DFT results

Q: What does the study of doping limits (r²SCAN+rVV10, against HSE06's band edges) give for sulvanite-type Cu3TaSe4 (space group P-43m)?
A: The Fermi-level limit for hole doping, measured upward from the top of the valence band is -0.40 eV, the upper limit of the Fermi level under n-type doping, measured down from the CBM is 0.69 eV and the higher of the two doping limits, each measured into the gap from its band edge is 0.69 eV.

Task: estimate the r²SCAN result for a (211) slab of tetragonal CoSn2 intermetallic (space group I4/mcm).
Answer: specific surface energy 0.78 J m-2

Q: What does r²SCAN+rVV10 give for hexagonal LiRhCdSn intermetallic (space group P6_3mc)?
A: The enthalpy of formation is -0.29 eV per atom.

Task: estimate the r²SCAN+rVV10 result for orthorhombic PtAg2 intermetallic (space group Cmcm).
Answer: average volume per atom 16.2 A^3/atom

Q: What does r²SCAN+rVV10 give for Sr5Nb2O10 (space group P21)?
A: The modulus of rigidity (G) is 38 GPa and the elastic modulus is 99 GPa.

Q: What does r²SCAN give for orthorhombic titanium niobium aluminum silicide Ti2Nb3Al2Si2 (space group Pnma)?
A: The modulus of rigidity (G) is 89 GPa and the elastic modulus is 225 GPa.

Q: What does PBEsol give for trigonal Ti10Ga3PbSnC6 (space group P3m1)?
A: The ρ is 6.30 g cm⁻³, the decomposition energy ΔEd (compound minus competing phases) is 43 meV atom⁻¹ and the N(EF) is 0.28 per eV per atom.

Q: What does HSE06 give for orthorhombic barium lanthanum silver telluride BaLaAgTe3 (space group Cmcm)?
A: The computed direct band gap is 1.84 eV and the computed fundamental gap including spin–orbit effects is 1.30 eV.

Q: What does r²SCAN+rVV10 give for monoclinic zinc beryllium selenide ZnBe3Se4 (space group Cm)?
A: The magnetic moment is 0.00 μB per atom.

Q: What does r²SCAN+rVV10 give for cubic SrPd intermetallic (space group Fm-3m)?
A: The ρ is 5.63 g cm⁻³, the decomposition energy ΔEd (compound minus competing phases) is 203 meV atom⁻¹, the cohesive energy (E_coh) is 3.57 eV per atom and the N(EF) is 0.04 per eV per atom.

Task: estimate the r²SCAN result for Sr3ONF (space group Imm2).
Answer: average volume per atom 18.2 A^3/atom

Task: estimate the r²SCAN result for tetragonal V9Mn8Fe2 intermetallic (space group I4/mmm).
Answer: B0 98 GPa

Task: estimate the the study of adsorption in HSE06 (starting from r²SCAN+rVV10's structures) result for a (0001) slab of rhombohedral NiCoCrNbO6 (space group R-3).
Answer: HSE06 adsorption energy of CO -0.39 eV

Task: estimate the r²SCAN result for rhombohedral titanium tantalum tin carbide Ti2TaSn2C2 (space group R-3m).
Answer: ρ 8.47 g cm⁻³, decomposition energy ΔEd (compound minus competing phases) 64 meV atom⁻¹, cohesive energy (E_coh) 6.21 eV per atom and N(EF) 0.33 per eV per atom

Task: estimate the r²SCAN result for Lu5Se6S2 (space group P4332).
Answer: enthalpy of formation -1.99 eV per atom

Q: What does HSE06 give for orthorhombic potassium yttrium cadmium telluride KYCdTe3 (space group Cmcm)?
A: The computed band gap is 2.28 eV.